First-principles data

ordered Hf₀.₅Zr₀.₅O₂ (space group Pc), nearest-neighbor Al_Zr–v_O pair, polar orthorhombic phase, Hf and Zr in alternate (001) planes, charge 0, spin 1/2, on the O site with 2 Hf and 2 Zr at a mean 2.19 Å, about C1 symmetry, nucleus: Hf with 6 O at 2.03 to 2.25 Å, 3.44 Å from the atom with the most spin; HSE06 (remark: hardly checked against measurements for such a metal; the isotropic part lacks core polarization); isotropic ¹⁷⁷Hf hyperfine coupling a 13.2 MHz; axial ¹⁷⁷Hf hyperfine coupling b (A∥ = a + 2b) 6.09 MHz
monoclinic HfO2 (space group P21/c), Mg on Hf's site next to Nb on Hf's site, charge -2, spin 1/2, about C1 symmetry, nucleus: Hf with 7 O at 2.06 to 2.27 Å, 3.28 Å from the atom with the most spin; HSE06 (remark: hardly checked against measurements for such a metal; the isotropic part lacks core polarization); isotropic ¹⁷⁷Hf hyperfine coupling a 9.73 MHz; axial ¹⁷⁷Hf hyperfine coupling b (A∥ = a + 2b) 0.27 MHz
beta-Ga2O3 (space group C2/m), Hf on Ga's site next to Mg on Ga's site, charge +1, spin 1/2, on the Ga site with 6 O at a mean 2.00 Å and the Ga site with 6 O at a mean 2.00 Å, about C1 symmetry, nucleus: Hf with 6 O at 1.97 to 2.18 Å, part of the defect, 4.8 Å from the atom with the most spin; DD-PBE0 on HSE06 geometries (remark: the isotropic part lacks core polarization); isotropic ¹⁷⁷Hf hyperfine coupling a -0.07 MHz; axial ¹⁷⁷Hf hyperfine coupling b (A∥ = a + 2b) 0.02 MHz